Computed values

When the reaction [C5H7O2]* + MoCl5 → Cl* + [C5H7O2]MoCl4* at a full inhibitor layer of acetylacetone (enol) (bound by Hacac + OH* → C5H7O2* + H2O; 3.3 per nm²) on amorphous HfO$_2$ with 6.7 OH/nm² (1.19 nm² surface unit cell) is calculated with optB88-vdW//r²SCAN+rVV10 (remark: not checked against measurements; one patch of a glass that a learned potential made), the transition-state energy relative to the separated reactants is 0.35 eV and the ΔE$_r$ for forming the adsorbed products from the non-interacting reactants is -0.12 eV. We ran r²SCAN+rVV10 on the reaction O-[C5H10F3Si]* + HfCl4 → O-HfCl3* + [C5H10F3Si]Cl at a full inhibitor layer of (dimethylamino)dimethyl(3,3,3-trifluoropropyl)silane (bound by SiMe2(C2H4CF3)(NMe2) + H* → SiC5H10F3* + C2H7N; 2.1 per nm²) on amorphous SiO$_2$ with 4.1 OH/nm² (1.45 nm² surface unit cell) (remark: one patch of a glass that a learned potential made; the slab has a lower form) and found that its transition-state Bader charge of the reacting O atom is -1.58 e, its transition-state Bader charge of the reacting Si atom is 2.91 e, its transition-state Bader charge of the reacting Hf atom is 2.53 e and its transition-state Bader charge of the reacting Cl atom is -0.70 e. When the reaction [C6H6N]* + SiH2(NEt2)2 → NEt2* + [C6H6N]SiH2(NEt2) (SiH2(NEt2)2 = bis(diethylamino)silane) at a full inhibitor layer of aniline (bound by aniline → C6H6N* + ½ H2; 5.4 per nm²) on clean Cu(111) (1.48 nm² surface unit cell) is calculated with r²SCAN+rVV10 (remark: not checked against measurements; a surface atom is drawn up, over an unknown barrier), the ΔE$_r$ for forming the adsorbed products from the non-interacting reactants is 2.14 eV. We ran rev-vdW-DF2//r²SCAN+rVV10 on the reaction [C6H5O3P]H* + Ru(EtCp)2 → [C6H5O3P]Ru(EtCp)* + EtCpH (Ru(EtCp)2 = bis(ethylcyclopentadienyl)ruthenium) at a full inhibitor layer of phenylphosphonic acid (bound by PhPO3H2 → PC6H6O3* + ½ H2; 4.5 per nm²) on bare TiN(100) (1.78 nm² cell) (remark: not checked against measurements; from a constrained structure, not a true saddle; its electronic state is in doubt) and found that its energy barrier with respect to the adsorbed state is 7.33 eV.